compound  space group  system  functional  result
triclinic LiGaCl3Br  P1  -  GGA-PBEsol  elastic Debye temperature 113.3 K
Y6Ag4AlGa  C2/m  +0.8% biaxial strain in the (010) plane  HSE06 hybrid DFT  density of states within about 0.4 eV of the Fermi level 0.598 states/eV per atom; energy relative to the unstrained cell 1.167 meV/atom; mean in-plane stress, positive in tension 0.889 GPa
tetragonal Ru2N  I4_1/amd  -  WC  density of states within about 0.2 eV of the Fermi level 1.246 states/eV per atom
Al5InSb2As4  P3m1  -  r2SCAN meta-GGA  electron effective mass 0.11 electron masses
trigonal Ba5TaSb3O15  P3m1  -  TPSSh  theoretical smallest direct gap 2.137 eV
tetragonal Be2SnPbSb4  I-4  -  optPBE-vdW  density of states within about 0.2 eV of the Fermi level 0.107 states/eV per atom
tetragonal VGe2  I4/mmm  -  WC  formation energy -0.21 eV per atom
rhombohedral CaCoPt2Ga4  R-3m  -  GGA-PBEsol  density of states within about 0.2 eV of the Fermi level 0.494 states/eV per atom; spin polarisation near the Fermi level -17.21 %; largest spin moment on one atom 0.611 μB